Calculated properties

Task: estimate the vdW-DF2 result for a (10-10)-oriented Mn3Ni surface [No. 194] (12.8 Å slab).
Answer: computed band gap 0.00 eV

Q: What does PBEsol+DMFT give for MoMn2Al [No. 123]?
A: The computed band gap is 0.00 eV.

Task: estimate the SCAN result for substitutional S on the B site (S(B)) in AlB2-type ZrB2 (sublattice concentration 1/16).
Answer: electronic DOS in a window of about ±0.4 eV centered on the Fermi energy 0.253 states/eV per atom

Task: estimate the DFT (PBEsol) result for a (11-20)-oriented NaNiO6I surface [No. 149] (9.9 Å slab).
Answer: net magnetization 0.11 μB per atom

Q: What does r2SCAN meta-GGA give for Y2Pt6Al [No. 12]?
A: The minimum atomic pair distance r_min is 2.467 Å.

Q: What does r2SCAN+SOC give for Na substituting for Ca (next to 4 Au and 3 Pt) in Ca2PtAu [Amm2] (1 in 12) (remark: doubtful: it includes the strain energy of another functional's geometry)?
A: The energy of substitution is 1.31 eV.

Q: What does DFT (PBEsol) give for Ba2Ca2SbBiS [No. 107]?
A: The Voigt–Reuss–Hill shear modulus is 23.88 GPa, the VRH Young's modulus is 58.88 GPa, the elastic stiffness constant C11 is 88.29 GPa, the elastic stiffness constant C12 is 13.73 GPa, the elastic stiffness constant C13 is 11.97 GPa and the elastic stiffness constant C33 is 79.36 GPa.

Q: What does optPBE-vdW give for substitutional Ni on the Pt site (Ni(Pt)) (site 1 of 2) in Ba6Pt2PdAu [No. 146] (sublattice concentration 1/6)?
A: The electronic DOS in a window of about ±0.4 eV centered on the Fermi energy is 0.628 states/eV per atom.

Task: estimate the mTASK result for a neutral Pd vacancy (next to 8 Pd and 4 Y) in LaYPd6 [P4/mmm] (32-atom cell).
Answer: electronic DOS in a window of about ±0.4 eV centered on the Fermi energy 0.271 states/eV per atom

Q: What does DFT (PBEsol) give for substitutional Bi on the Si site (Bi(Si)) (next to 3 Pt and 6 Zr) in ZrPtSi [No. 157] (sublattice concentration 1/9)?
A: The length of lattice vector a is 6.639 Å, the cell length c is 3.919 Å, the avg. dopant–NN distance (9 neighbors) is 2.837 Å and the ΔV_atom/V_atom is 3.101 %.

Task: estimate the DFT (PBEsol) result for a slab model of the (11-20) surface of Zr3C (about 8 Å thick, with tantalum in place of the outermost zirconium).
Answer: mean nearest-neighbour (NN) spacing 2.382 Å, height difference Δz between the highest and lowest atoms 6.309 Å and substituent–host nearest-neighbor distance in the film 2.072 Å

Q: What does HSE06 hybrid DFT give for a (101)-oriented CaCoSb2 surface [No. 129] (7.8 Å slab)?
A: The computed band gap is 0.00 eV.

Task: estimate the HSE06 hybrid DFT result for a (100)-oriented YRh2Ga2 surface [No. 129] (4.2 Å slab).
Answer: computed band gap 0.00 eV

Task: estimate the DFT (PBEsol) result for Fe4Pt4Ni [No. 139].
Answer: elastic stiffness constant C13 196.8 GPa, elastic stiffness constant C33 261.6 GPa, elastic stiffness constant C44 90.76 GPa, maximum spin magnetic moment on a single atom 2.864 Bohr magnetons, Poisson's ratio ν_H in the Hill approximation 0.373 and polycrystalline longitudinal sound velocity 4.526 km s⁻¹

Task: estimate the r2SCAN+rVV10 result for substitutional Ni on the Rh site (Ni(Rh)) in Sr2Rh2Ga3 [No. 12] (sublattice concentration 1/8) (remark: doubtful: the cells may differ in a second way, such as a distortion that only some of them made, so their differences needn't come from the stated change).
Answer: electronic DOS in a window of about ±0.4 eV centered on the Fermi energy 0.405 states/eV per atom

Q: What does DFT-LDA give for a (10-11)-oriented Au2Sn3 surface [No. 167] (11.7 Å slab)?
A: The work function Φ is 4.68 eV.

Task: estimate the HSE12s result for neutral antisite Ni on the Pt sublattice (Ni(Pt)) in W6PtNi [No. 123] (cell size N_atoms = 32).
Answer: electronic DOS in a window of about ±0.4 eV centered on the Fermi energy 0.636 states/eV per atom

Task: estimate the DFT (PBEsol) result for a (001)-oriented Mn6FeCo5 surface [No. 71] (5.9 Å slab).
Answer: mean nearest-neighbour (NN) spacing 2.372 Å, film thickness t from the outermost nuclear positions 3.989 Å and minimum atomic pair distance r_min 2.314 Å

Q: What does HSE06 hybrid DFT give for K2Mg2AsSb [No. 99]?
A: The elastic stiffness constant C44 is 13.35 GPa, the Poisson's ratio ν_H in the Hill approximation is 0.224, the polycrystalline longitudinal sound velocity is 4.046 km s⁻¹, the shear sound speed (polycrystalline) is 2.412 km s⁻¹ and the Debye temperature from elastic constants is 257.4 K.

Task: estimate the LAK result for a neutral O vacancy (V(O)) (site 1 of 2) in YGe2TaO8 [No. 82] (cell size N_atoms = 24).
Answer: computed max. energy gap near E_F 2.747 eV and computed occupied-unoccupied gap 2.747 eV

Q: What does HSE06+D3(BJ) give for a neutral Sb vacancy (V(Sb)) (site 1 of 2) in Sb2SnSe5 [No. 1] (cell size N_atoms = 32) (remark: doubtful)?
A: The computed max. energy gap near E_F is 1.049 eV.

Q: What does r2SCAN+D4+SOC give for Na2ThP2 [P-3m1]?
A: The CBM effective mass is 0.66 m0.

Task: estimate the BEEF-vdW result for Cu substituting for Zn in Mg5AgZn2 [Fmmm] (1 in 8).
Answer: energy of substitution -0.07 eV

Q: What does BLYP give for a (110)-oriented Ga2Al3N5 surface [No. 139] (8.2 Å slab)?
A: The ionisation energy is 4.29 eV.